First-principles data

## beta-CrPO4
r2SCAN+U results
average QTAIM atomic volume of Cr: 7.8 Å3
average QTAIM atomic volume of P: 2.8 Å3
average QTAIM atomic volume of O: 12.9 Å3

## tetragonal Cu2ScY (P4/mmm, no. 123)
DFT-r2SCAN results
average QTAIM atomic volume of Y: 16.8 Å3
average QTAIM atomic volume of Sc: 11.7 Å3
average QTAIM atomic volume of Cu: 23.4 Å3

## Ce3B2N4 (Immm)
DFT-r2SCAN results
average QTAIM atomic volume of Ce: 17.7 Å3
average QTAIM atomic volume of B: 5.3 Å3
average QTAIM atomic volume of N: 13.2 Å3

## SrAlP (Pnma)
DFT-r2SCAN results
average QTAIM atomic volume of Sr: 19.4 Å3
average QTAIM atomic volume of Al: 18.1 Å3
average QTAIM atomic volume of P: 36.4 Å3

## orthorhombic Ir6Rh5V (Immm, no. 71)
DFT-r2SCAN results
average QTAIM atomic volume of V: 8.5 Å3
average QTAIM atomic volume of Rh: 13.2 Å3
average QTAIM atomic volume of Ir: 15.3 Å3

## Mg4CoIn (Immm)
DFT-r2SCAN results
average QTAIM atomic volume of Mg: 8.3 Å3
average QTAIM atomic volume of Co: 35.6 Å3
average QTAIM atomic volume of In: 53.1 Å3

## Au8GaGe2 (P2/m)
DFT-r2SCAN results
average QTAIM atomic volume of Au: 19.9 Å3
average QTAIM atomic volume of Ga: 12.0 Å3
average QTAIM atomic volume of Ge: 15.8 Å3

## Th2Zn17-type Fe17Y2N3
DFT-r2SCAN results
average QTAIM atomic volume of Y: 14.3 Å3
average QTAIM atomic volume of Fe: 12.6 Å3
average QTAIM atomic volume of N: 10.3 Å3

## monoclinic PdPbNaO4 (C2/c, no. 15)
DFT-r2SCAN results
average QTAIM atomic volume of Na: 9.3 Å3
average QTAIM atomic volume of Pb: 15.0 Å3
average QTAIM atomic volume of Pd: 13.3 Å3
average QTAIM atomic volume of O: 15.3 Å3

## Au5Al4 (Immm)
DFT-r2SCAN results
average QTAIM atomic volume of Au: 24.0 Å3
average QTAIM atomic volume of Al: 7.2 Å3

## monoclinic Ru3NiAs4 (Pm, no. 6)
DFT-r2SCAN results
average QTAIM atomic volume of Ni: 11.3 Å3
average QTAIM atomic volume of Ru: 15.0 Å3
average QTAIM atomic volume of As: 15.9 Å3

## hexagonal Zr4C2AsS (P-6m2, no. 187)
DFT-r2SCAN results
average QTAIM atomic volume of Zr: 12.9 Å3
average QTAIM atomic volume of C: 15.5 Å3
average QTAIM atomic volume of As: 23.8 Å3
average QTAIM atomic volume of S: 21.8 Å3

## orthorhombic MgKRbH4 (Cmcm, no. 63)
DFT-r2SCAN results
average QTAIM atomic volume of Rb: 27.6 Å3
average QTAIM atomic volume of K: 22.2 Å3
average QTAIM atomic volume of Mg: 6.2 Å3
average QTAIM atomic volume of H: 14.8 Å3

## triclinic C10H16N6O4S (P-1, no. 2)
r2SCAN+rVV10 results
average QTAIM atomic volume of C: 8.8 Å3
average QTAIM atomic volume of H: 4.3 Å3
average QTAIM atomic volume of O: 17.6 Å3
average QTAIM atomic volume of N: 15.8 Å3
average QTAIM atomic volume of S: 5.2 Å3

## monoclinic Au2Ag5Ba4 (P2/m, no. 10)
DFT-r2SCAN results
average QTAIM atomic volume of Ba: 28.7 Å3
average QTAIM atomic volume of Ag: 32.1 Å3
average QTAIM atomic volume of Au: 30.9 Å3

## La6AuN (R-3)
DFT-r2SCAN results
average QTAIM atomic volume of La: 34.9 Å3
average QTAIM atomic volume of Au: 37.6 Å3
average QTAIM atomic volume of N: 15.4 Å3

## C10H9Cl4N3Pt (P21/m)
r2SCAN+rVV10 results
average QTAIM atomic volume of Pt: 13.6 Å3
average QTAIM atomic volume of C: 9.8 Å3
average QTAIM atomic volume of N: 12.0 Å3
average QTAIM atomic volume of H: 5.4 Å3
average QTAIM atomic volume of Cl: 29.9 Å3

## HgCr2Se4 (Fd-3m)
DFT-r2SCAN results
average QTAIM atomic volume of Hg: 26.3 Å3
average QTAIM atomic volume of Cr: 11.0 Å3
average QTAIM atomic volume of Se: 27.6 Å3

## tetragonal CaSrF4 (I4_1/amd, no. 141)
DFT-r2SCAN results
average QTAIM atomic volume of Sr: 15.9 Å3
average QTAIM atomic volume of Ca: 11.7 Å3
average QTAIM atomic volume of F: 15.2 Å3

## rhombohedral Nb3Ti3Sb2 (R32, no. 155)
DFT-r2SCAN results
average QTAIM atomic volume of Ti: 11.9 Å3
average QTAIM atomic volume of Nb: 19.0 Å3
average QTAIM atomic volume of Sb: 25.7 Å3

## triclinic C18H21O6P (P1, no. 1)
r2SCAN+rVV10 results
average QTAIM atomic volume of C: 9.8 Å3
average QTAIM atomic volume of H: 6.5 Å3
average QTAIM atomic volume of P: 3.6 Å3
average QTAIM atomic volume of O: 15.7 Å3

## monoclinic UPb2KBr8 (P2/m, no. 10)
r2SCAN+U results
average QTAIM atomic volume of K: 21.8 Å3
average QTAIM atomic volume of Pb: 26.4 Å3
average QTAIM atomic volume of U: 23.1 Å3
average QTAIM atomic volume of Br: 43.3 Å3

## tetragonal Pd14ScY (P4/mmm, no. 123)
DFT-r2SCAN results
average QTAIM atomic volume of Y: 12.6 Å3
average QTAIM atomic volume of Sc: 9.9 Å3
average QTAIM atomic volume of Pd: 16.3 Å3

## monoclinic NiMn3As4 (P2/m, no. 10)
DFT-r2SCAN results
average QTAIM atomic volume of Mn: 11.2 Å3
average QTAIM atomic volume of Ni: 11.6 Å3
average QTAIM atomic volume of As: 21.1 Å3

## monoclinic Cu2MgCa3 (C2/m, no. 12)
DFT-r2SCAN results
average QTAIM atomic volume of Ca: 23.2 Å3
average QTAIM atomic volume of Mg: 21.5 Å3
average QTAIM atomic volume of Cu: 38.9 Å3

## MgIr3 (Cmmm)
DFT-r2SCAN results
average QTAIM atomic volume of Mg: 4.8 Å3
average QTAIM atomic volume of Ir: 17.6 Å3

## hexagonal GaAuSc4C2 (P-6m2, no. 187)
DFT-r2SCAN results
average QTAIM atomic volume of Sc: 10.6 Å3
average QTAIM atomic volume of Au: 27.5 Å3
average QTAIM atomic volume of Ga: 29.7 Å3
average QTAIM atomic volume of C: 17.8 Å3

## BaMg4Si3 (P4/mmm)
DFT-r2SCAN results
average QTAIM atomic volume of Ba: 26.9 Å3
average QTAIM atomic volume of Mg: 7.4 Å3
average QTAIM atomic volume of Si: 42.1 Å3

## tetragonal AuCuZr4 (P4/mmm, no. 123)
DFT-r2SCAN results
average QTAIM atomic volume of Zr: 18.4 Å3
average QTAIM atomic volume of Cu: 20.0 Å3
average QTAIM atomic volume of Au: 25.4 Å3

## tetragonal CrGaPtO6 (P4_2nm, no. 102)
DFT-r2SCAN results
average QTAIM atomic volume of Pt: 11.8 Å3
average QTAIM atomic volume of Ga: 6.8 Å3
average QTAIM atomic volume of Cr: 6.7 Å3
average QTAIM atomic volume of O: 10.8 Å3

## rhombohedral Ga4Co (R-3m, no. 166)
DFT-r2SCAN results
average QTAIM atomic volume of Co: 13.7 Å3
average QTAIM atomic volume of Ga: 17.3 Å3

## cubic SnIrV6 (Pm-3, no. 200)
DFT-r2SCAN results
average QTAIM atomic volume of V: 11.5 Å3
average QTAIM atomic volume of Ir: 23.1 Å3
average QTAIM atomic volume of Sn: 21.4 Å3